Computed values

| crystal | space group | system | theory | remark | result |
|---|---|---|---|---|---|
| spinel zinc rhodium oxide | - | - | r2SCAN meta-GGA | - | r2SCAN Boltzmann-transport lattice thermal conductivity κ_l along the best-conducting direction at 300 K 52.39 W m-1 K-1; κ_L(isotopically pure)/κ_L(natural) − 1 (r2SCAN, 300 K) 4.16 % |
| wurtzite-derived Mg2SbN3 | - | - | r2SCAN meta-GGA | - | r2SCAN Boltzmann-transport lattice thermal conductivity κ_l along the best-conducting direction at 300 K 47.82 W m-1 K-1; κ_L(isotopically pure)/κ_L(natural) − 1 (r2SCAN, 300 K) 3.6 % |
| ZnInAsTe | Pmm2, #25 | temperature: 300 | r2SCAN meta-GGA | - | r2SCAN Boltzmann-transport lattice thermal conductivity κ_l along the best-conducting direction at 300 K 10.26 W m-1 K-1; directionally averaged lattice thermal conductivity κ_l at 300 K for a monoisotopic composition (Peierls–Boltzmann equation, r2SCAN) 9.23 W m-1 K-1; 4-phonon to total scattering rate ratio for heat-carrying modes (phonon BTE, r2SCAN, 300 K) 14.2 %; phonon mean-free-path at a normalised accumulated thermal conductivity of 0.5 at 300 K (Peierls–Boltzmann equation, r²SCAN) 95.3 nm; aa component of the lattice thermal conductivity tensor at 300 K (BTE with r2SCAN force constants) 9.16 W m-1 K-1; lattice thermal conductivity along the b axis at 300 K (BTE, r2SCAN) 10.26 W m-1 K-1 |
| Ga2AlN3 | Cmc21, #36 | temperature: 300 | r2SCAN meta-GGA | - | r2SCAN Boltzmann-transport lattice thermal conductivity κ_l along the best-conducting direction at 300 K 127.37 W m-1 K-1; directionally averaged lattice thermal conductivity κ_l at 300 K for a monoisotopic composition (Peierls–Boltzmann equation, r2SCAN) 126.69 W m-1 K-1; 4-phonon to total scattering rate ratio for heat-carrying modes (phonon BTE, r2SCAN, 300 K) 2.5 %; phonon mean-free-path at a normalised accumulated thermal conductivity of 0.5 at 300 K (Peierls–Boltzmann equation, r²SCAN) 639.2 nm; aa component of the lattice thermal conductivity tensor at 300 K (BTE with r2SCAN force constants) 112.61 W m-1 K-1; lattice thermal conductivity along the b axis at 300 K (BTE, r2SCAN) 118.51 W m-1 K-1 |
| SrBAsO5 | P31 | - | r2SCAN meta-GGA | - | r2SCAN Boltzmann-transport lattice thermal conductivity κ_l along the best-conducting direction at 300 K 3.60 W m-1 K-1 |
| ScNb2O6 | P21/c, #14 | temperature: 300, grain: 50 | r2SCAN meta-GGA | - | r2SCAN Boltzmann-transport lattice thermal conductivity κ_l along the best-conducting direction at 300 K 4.12 W m-1 K-1; directionally averaged lattice thermal conductivity κ_l at 300 K for a monoisotopic composition (Peierls–Boltzmann equation, r2SCAN) 3.49 W m-1 K-1; 4-phonon to total scattering rate ratio for heat-carrying modes (phonon BTE, r2SCAN, 300 K) 11.5 %; phonon mean-free-path at a normalised accumulated thermal conductivity of 0.5 at 300 K (Peierls–Boltzmann equation, r²SCAN) 21.3 nm; aa component of the lattice thermal conductivity tensor at 300 K (BTE with r2SCAN force constants) 3.14 W m-1 K-1; lattice thermal conductivity along the b axis at 300 K (BTE, r2SCAN) 3.29 W m-1 K-1 |
| BaW2O4(PO4)2 | P21/c, #14 | - | r2SCAN meta-GGA | - | r2SCAN Boltzmann-transport lattice thermal conductivity κ_l along the best-conducting direction at 300 K 4.50 W m-1 K-1 |
| Zn3AlRhO6 | R3m | - | r2SCAN meta-GGA | - | r2SCAN Boltzmann-transport lattice thermal conductivity κ_l along the best-conducting direction at 300 K 46.24 W m-1 K-1 |
| Ag2MgSnTe4 | I-42m, #121 | - | r2SCAN+rVV10 | - | r2SCAN Boltzmann-transport lattice thermal conductivity κ_l along the best-conducting direction at 300 K 1.07 W m-1 K-1 |
| Sc2O2S (scandium oxysulfide) | P63/mmc, #194 | - | r2SCAN+rVV10 | - | r2SCAN Boltzmann-transport lattice thermal conductivity κ_l along the best-conducting direction at 300 K 18.59 W m-1 K-1 |
| Ca2BiScO6 | P21/c | - | r2SCAN+rVV10 | - | r2SCAN Boltzmann-transport lattice thermal conductivity κ_l along the best-conducting direction at 300 K 4.91 W m-1 K-1 |
| Li2CeN2 | P-3m1, #164 | - | r2SCAN meta-GGA | - | r2SCAN Boltzmann-transport lattice thermal conductivity κ_l along the best-conducting direction at 300 K 8.52 W m-1 K-1 |
| Zr8O2N3 | R-3m, #166 | temperature: 300 | r2SCAN meta-GGA | without scattering by electrons; metallic, and in good metals electrons carry most of the heat; the lattice part leaves out scattering by electrons, so may be too high | r2SCAN Boltzmann-transport lattice thermal conductivity κ_l along the best-conducting direction at 300 K 19.20 W m-1 K-1; directionally averaged lattice thermal conductivity κ_l at 300 K for a monoisotopic composition (Peierls–Boltzmann equation, r2SCAN) 18.48 W m-1 K-1; aa component of the lattice thermal conductivity tensor at 300 K (BTE with r2SCAN force constants) 19.20 W m-1 K-1; lattice thermal conductivity along the b axis at 300 K (BTE, r2SCAN) 19.20 W m-1 K-1; κ_L along c at 300 K (r2SCAN-BTE) 12.15 W m-1 K-1 |
| ordered In0.5Al0.5Sb | P-4m2, #115 | - | r2SCAN+rVV10 | - | r2SCAN Boltzmann-transport lattice thermal conductivity κ_l along the best-conducting direction at 300 K 17.39 W m-1 K-1 |
| Ba4Sb2O | I4mm, #107 | - | r2SCAN+rVV10 | - | r2SCAN Boltzmann-transport lattice thermal conductivity κ_l along the best-conducting direction at 300 K 1.43 W m-1 K-1 |
| Ag2MgSiSeS3 | Cm, #8 | - | r2SCAN meta-GGA | - | r2SCAN Boltzmann-transport lattice thermal conductivity κ_l along the best-conducting direction at 300 K 1.14 W m-1 K-1 |
| Lu2MgS4 | Pnma, #62 | - | r2SCAN meta-GGA | - | r2SCAN Boltzmann-transport lattice thermal conductivity κ_l along the best-conducting direction at 300 K 4.56 W m-1 K-1 |
| Cd2SnSiAs4 | I-4 | - | r2SCAN+rVV10 | - | r2SCAN Boltzmann-transport lattice thermal conductivity κ_l along the best-conducting direction at 300 K 6.15 W m-1 K-1 |
| Pb3SnTe4 | Cmmm, #65 | temperature: 300 | r2SCAN+rVV10 | - | r2SCAN Boltzmann-transport lattice thermal conductivity κ_l along the best-conducting direction at 300 K 1.12 W m-1 K-1; directionally averaged lattice thermal conductivity κ_l at 300 K for a monoisotopic composition (Peierls–Boltzmann equation, r2SCAN) 1.05 W m-1 K-1; 4-phonon to total scattering rate ratio for heat-carrying modes (phonon BTE, r2SCAN, 300 K) 21.4 %; phonon mean-free-path at a normalised accumulated thermal conductivity of 0.5 at 300 K (Peierls–Boltzmann equation, r²SCAN) 3.1 nm; aa component of the lattice thermal conductivity tensor at 300 K (BTE with r2SCAN force constants) 1.00 W m-1 K-1; lattice thermal conductivity along the b axis at 300 K (BTE, r2SCAN) 1.04 W m-1 K-1 |
| CaMgZnAs2 | P3m1 | temperature: 300 | r2SCAN+rVV10 | - | r2SCAN Boltzmann-transport lattice thermal conductivity κ_l along the best-conducting direction at 300 K 5.34 W m-1 K-1; directionally averaged lattice thermal conductivity κ_l at 300 K for a monoisotopic composition (Peierls–Boltzmann equation, r2SCAN) 4.91 W m-1 K-1; 4-phonon to total scattering rate ratio for heat-carrying modes (phonon BTE, r2SCAN, 300 K) 9.1 %; phonon mean-free-path at a normalised accumulated thermal conductivity of 0.5 at 300 K (Peierls–Boltzmann equation, r²SCAN) 22.3 nm; aa component of the lattice thermal conductivity tensor at 300 K (BTE with r2SCAN force constants) 5.34 W m-1 K-1; lattice thermal conductivity along the b axis at 300 K (BTE, r2SCAN) 5.34 W m-1 K-1 |
| CuInSnSe4 | I-4, #82 | - | r2SCAN+rVV10 | - | r2SCAN Boltzmann-transport lattice thermal conductivity κ_l along the best-conducting direction at 300 K 4.81 W m-1 K-1 |
| Ca2Zr3O8 | C2/m, #12 | - | r2SCAN meta-GGA | - | r2SCAN Boltzmann-transport lattice thermal conductivity κ_l along the best-conducting direction at 300 K 7.36 W m-1 K-1 |
| ordered Hg0.2Cd0.8Te | R3m, #160 | - | r2SCAN+rVV10 | - | r2SCAN Boltzmann-transport lattice thermal conductivity κ_l along the best-conducting direction at 300 K 1.46 W m-1 K-1 |
| BaSnSi3O9 | P-6c2 | - | r2SCAN meta-GGA | - | r2SCAN Boltzmann-transport lattice thermal conductivity κ_l along the best-conducting direction at 300 K 4.48 W m-1 K-1 |